Calculations on an In atom (neighbours O at 2.09, 2.10, 2.13 and 2.18 Å; nearest metal In at 3.04 Å; 2.18 Å from the defect) at an O vacancy (charge +1; the missing O was bonded to 4 In; nearest metals In at 2.2 Å, In at 2.3 Å, In at 2.5 Å, In at 2.5 Å and Ga at 3.5 Å) in amorphous InGaZnO4 of low density (5.53 g/cm³) with r2SCAN (remark: a learned potential made the glass; this form is never the stable one in HSE06) yield a Ns↑ − Ns↓ in the atom's PAW sphere of 0.058 electrons, an atomic p spin population (PAW sphere) of 0.028 electrons and a spin-up minus spin-down d occupation in the atom's PAW sphere of 0.008 electrons.